Calculations on NH4NiWSe4 (space group P1) with r2SCAN+rVV10 yield a number of electrons in occupied 2p states per N atom of 4.2, an occupied N 2p band centre relative to the VBM of -10.10 eV, a number of electrons in occupied 1s states per H atom of 0.5, an occupied H 1s band centre relative to the VBM of -10.10 eV, a number of electrons in occupied 3d states per Ni atom of 8.7 and an occupied Ni 3d band centre relative to the VBM of -2.00 eV.
With DFT (r2SCAN), we obtain for Mg3Ni2PtIn3 (space group P-62m) a PDOS(E_F) of nickel 3d orbitals per eV per atom of Ni of 0.46, a PDOS(E_F) of platinum 5d orbitals per eV per atom of Pt of 0.17, a PDOS(E_F) of indium 5s orbitals per eV per atom of In of 0.075 and a PDOS(E_F) of indium 5p orbitals per eV per atom of In of 0.40.
With DFT (r2SCAN), we obtain for SrPd9As2 (space group I41/amd) a (ρλ)_max (worst transport axis) of 34.2 ×10⁻¹⁶ Ω m².
Calculations on Ho2Mn12P7 (space group P-6) with DFT (r2SCAN) (remark: metallic, and in good metals electrons carry most of the heat) yield a ratio of bulk to shear moduli (K/G) of 1.13, a longitudinal sound velocity of 5.33 km s⁻¹, a S-wave velocity V_S of 3.40 km s⁻¹, a Debye-averaged speed of sound of 3.73 km s⁻¹, a Debye temp. of 461 K and a lower limit of lattice thermal conductivity of 1.2 W m-1 K-1.
Calculations on EuMn2O8 (space group P-3m1) with r2SCAN+rVV10 yield a free-carrier plasma frequency of 0.87 eV, an RMS Fermi velocity of 0.93 ×10⁵ m/s, a product of resistivity and mean free path of 90.1 ×10⁻¹⁶ Ω m² and a transport spin polarization of 100 %.
With r2SCAN+rVV10, we obtain for C8F8 (space group I41/a) an electron eff. mass (ab plane) of 26 m_0 and an electron effective mass along c of 30 m_0.
With r2SCAN+rVV10, we obtain for Cs3Ag2CdBr9 (space group P-3m1) a PDOS(E_F) of silver 4d orbitals per eV per atom of Ag of 0.44, a PDOS(E_F) of cadmium 4d orbitals per eV per atom of Cd of 0.020 and a PDOS(E_F) of bromine 4p orbitals per eV per atom of Br of 0.26.
With DFT (r2SCAN), we obtain for TbRhZn (space group Pnma) a hyperbolic bandwidth of 0.00 eV and an average imaginary part of the interband relative permittivity (800–2500 nm) of 37.
Calculations on ZnP2S6 (space group C2/c) with DFT (r2SCAN) yield a cell volume per atom of 22.1 A^3/atom.
With hybrid DFT (HSE06), we obtain for Tl4Mg3MnF12 (space group Im-3m) a magnitude of the largest Mn magnetic moment within atomic spheres of 4.30 Bohr magnetons.
Calculations on CeSeCl (space group P21/c) with r2SCAN+rVV10 shifted to the HSE06 gap yield a threshold energy for direct absorption of 1 per micrometer of 3.24 eV, a calculated absorption onset energy minus bandgap of 0.06 eV, a threshold energy for direct absorption of 10 per micrometer of 3.31 eV, an α at 589 nm (direct transitions only) of 0.00 per μm and a η_max of an ideal 0.5 μm thick solar cell (direct transitions only) of 2.0 %.
Calculations on CoIn2Se4 (space group I-42m) with r2SCAN+rVV10 yield a rate of change of the band gap with pressure of 59.8 meV/GPa, a calculated volume deformation potential of the band gap a_V of -2.28 eV, a log-log slope of magnetic moment versus volume of 0.10 and a bulk modulus of 38.0 GPa.
With DFT (r2SCAN), we obtain for NaPtPb2 (space group Cmcm) an ε″ (interband, 0.5 eV) of 53, an ε″ (interband, 0.75 eV) of 52, an ε″ (interband, 1 eV) of 36, an ε″ (interband, 1.25 eV) of 26, an ε″ (interband, 1.5 eV) of 21 and an ε″ (interband, 2 eV) of 14.
With hybrid DFT (HSE06), we obtain for Ca2MgReN4 (space group Pmn21) a magnitude of the largest Re magnetic moment within atomic spheres of 0.31 Bohr magnetons.
Calculations on La2RhIrIn4 (space group Amm2) with DFT (r2SCAN) yield a La–Rh nearest-neighbor distance of 2.71 angstrom, a La–Ir nearest-neighbor distance of 2.81 angstrom, an Ir–In nearest-neighbor distance of 2.82 angstrom and a Rh–In nearest-neighbor distance of 2.83 angstrom.
With DFT (r2SCAN), we obtain for Tl2Cu2ZrSe4 (space group C2/m) a Cu–Se nearest-neighbor distance of 2.42 angstrom, a Zr–Se nearest-neighbor distance of 2.73 angstrom and a Tl–Se nearest-neighbor distance of 3.21 angstrom.
Calculations on TmZnSn2 (space group P4/nmm) with DFT (r2SCAN) yield a mean Bader atomic volume of thulium of 16.9 Å^3, a mean Bader atomic volume of zinc of 17.4 Å^3 and a mean Bader atomic volume of tin of 27.9 Å^3.
With r2SCAN+rVV10, we obtain for BiTeSe (space group C2/m) a B_0 of 30 GPa.
Calculations on CsGaSe2-mC64 with r2SCAN+rVV10 yield a ratio of bulk to shear moduli (K/G) of 2.09, a longitudinal sound velocity of 3.09 km s⁻¹, a S-wave velocity V_S of 1.67 km s⁻¹, a Debye-averaged speed of sound of 1.87 km s⁻¹, a Debye temp. of 176 K and a lower limit of lattice thermal conductivity of 0.36 W m-1 K-1.
Calculations on Sr2MgIr4Sn3 (space group P-4m2) with DFT (r2SCAN) yield a reflectance at 450 nm of 54 %, a reflectance at 550 nm of 52 %, a reflectance at 633 nm of 56 % and a reflectance at 650 nm of 56 %.
With DFT (r2SCAN), we obtain for EuAuAs (space group P63/mmc) an As quadrupolar coupling magnitude of 126 MHz and a highest-frequency As NQR line of 62.9 MHz.
Calculations on ScHf2Rh3 (space group P4/mmm) with DFT (r2SCAN) yield an ε_1 at 633 nm of -3.5 and an ε_2 at 633 nm of 11.
With DFT (r2SCAN), we obtain for Fe2Pt (space group Immm) a mean Bader atomic volume of iron of 10.9 Å^3 and a mean Bader atomic volume of platinum of 18.4 Å^3.
With r2SCAN+U, we obtain for Y4Ni3MnO12 (space group P-1) a number of electrons in occupied 2p states per O atom of 5.0 and an occupied O 2p band centre relative to the VBM of -2.81 eV.